Crystal & Space group & System & Method & Remark & Computed energy band gap [eV] & experimental value \\
\hline
LiH & Fm-3m & - & GW (G₀W₀@LDA) & - & 4.64 & - \\
Mn2AsPSe6 & - & sheet & HSE03 & - & 0.00 & - \\
tetragonal PbTiO3 & P4mm & - & DFT-PBEsol & - & 1.69 & - \\
WMoTe4 & - & sheet & HSE03 & - & 1.50 & - \\
rutile HfO2 & P4_2/mnm, #136 & +1.5% (001) biaxial strain & HSE06@PBE & - & 5.60 & unstrained HfO2 (phase not stated): band gap = 5.78 eV \\
TiPtP2F2 & P3m1 & at 1.5 GPa & TPSS & doubtful: the gap is so narrow that the bands may be crossed or inverted & 0.07 & - \\
zinc-blende CdTe & F-43m, #216 & sheared by +1.5% between the [110] and [001] axes & HSE06@PBE & - & 1.42 & CdTe (F-43m): band gap = 1.4 eV (p-type electrode) \\
hexagonal PbBi5 & P-62m, #189 & external pressure of 1.5 GPa & PBE+D3 & - & 0.00 & - \\